First-principles data

At the rVV10 level, C$_{5}$H$_{4}$N$_{2}$O$_{2}$ [P2$_{1}$/m, No. 11] (uniaxial strain ε = -3% along [010]) shows an E$_{strained}$ − E$_{unstrained}$ of 0.735 meV per atom and a uniaxial tensile stress (negative in compression) of -0.862 GPa.

According to MACE-MPA-0 (machine-learned potential), Ta$_{3}$Ni$_{4}$ [I4/mmm, No. 139] (uniaxial strain ε = -1% along [100]) has an E$_{strained}$ − E$_{unstrained}$ of 0.475 meV per atom and a uniaxial tensile stress (negative in compression) of -1.075 GPa.

According to OFR2, In2AgAu3Sn3 [P3m1] (+6.75% shear strain between [11-20] and [0001]) has an E$_{strained}$ − E$_{unstrained}$ of 4.588 meV per atom and a shear stress σ$_{s}$ of 1.031 GPa.

At the PET-MAD-S 1.6 (machine-learned potential) level, LaNiAs$_{2}$ [P4/nmm, No. 129] (biaxially strained by -1% in the (001) plane) shows an E$_{strained}$ − E$_{unstrained}$ of 1.370 meV per atom and a mean in-plane stress (negative in compression) of -1.153 GPa.

According to r2SCAN, CdZnTe2 [R3m] (-3% biaxial strain in the (0001) plane) has an E$_{strained}$ − E$_{unstrained}$ of 16.09 meV per atom and a mean in-plane stress (negative in compression) of -2.716 GPa.

At the PET-MAD-S 1.6 (machine-learned potential) level, Ti$_{4}$Mo$_{3}$ [Cm, No. 8] (biaxially strained by -1% in the (010) plane) shows an E$_{strained}$ − E$_{unstrained}$ of 1.925 meV per atom and a mean in-plane stress (negative in compression) of -1.945 GPa.

At the PET-OMAD-S (machine-learned potential) level, wadsleyite (Mg2SiO4) [Imma] (+3.6% biaxial strain in the (001) plane, other dimensions held) shows an E$_{strained}$ − E$_{unstrained}$ of 28.69 meV per atom and a mean in-plane stress (negative in compression) of 11.95 GPa.

According to GAM, chalcopyrite CuInSe2 [I-42d] (+1.8% shear strain between [001] and [100]) has an E$_{strained}$ − E$_{unstrained}$ of 0.770 meV per atom and a shear stress σ$_{s}$ of 0.499 GPa.

According to EAM (force field), Pt$_{6}$AgAu [P4/mmm, No. 123] (biaxially strained by -3% in the (001) plane) has an E$_{strained}$ − E$_{unstrained}$ of 17.86 meV per atom and a mean in-plane stress (negative in compression) of -6.186 GPa.

At the PBEsol level, orthorhombic SrZrO$_{3}$ [Pnma, No. 62] (uniaxial ε_[100] = +2.4%, ε$_{⊥}$ = 0) shows an E$_{strained}$ − E$_{unstrained}$ of 6.374 meV per atom and a uniaxial tensile stress (negative in compression) of 6.129 GPa.

According to r2SCAN+D3(BJ), Zr2SnSSe5 [Cm] (-0.8% biaxial strain in the (001) plane) has an E$_{strained}$ − E$_{unstrained}$ of 1.393 meV per atom and a mean in-plane stress (negative in compression) of -1.048 GPa.

According to SevenNet-l3i5 (machine-learned potential), GaB5P6 [P3m1] (+3% biaxial strain in the (10-10) plane, other dimensions held) has an E$_{strained}$ − E$_{unstrained}$ of 22.62 meV per atom and a mean in-plane stress (negative in compression) of 8.798 GPa.

According to r2SCAN, NaBa$_{2}$O$_{6}$At [Fm-3m, No. 225] (uniaxial strain ε = -2.4% along [001]) has an E$_{strained}$ − E$_{unstrained}$ of 4.249 meV per atom and a uniaxial tensile stress (negative in compression) of -3.638 GPa.

At the r2SCAN level, PtS [P4$_{2}$/m, No. 84] (shear strain of +1.5% between the [100] and [001] directions) shows an E$_{strained}$ − E$_{unstrained}$ of 0.574 meV per atom and a shear stress σ$_{s}$ of 0.716 GPa.

At the r2SCAN level, Ti$_{3}$Al [P6$_{3}$/mmc, No. 194] (biaxially strained by -1.2% in the (10-10) plane) shows an E$_{strained}$ − E$_{unstrained}$ of 3.410 meV per atom and a mean in-plane stress (negative in compression) of -2.804 GPa.

At the SevenNet-0 (machine-learned potential) level, ScMnPt$_{2}$ [P4/mmm, No. 123] (biaxially strained by -1.2% in the (001) plane) shows an E$_{strained}$ − E$_{unstrained}$ of 1.459 meV per atom and a mean in-plane stress (negative in compression) of -1.230 GPa.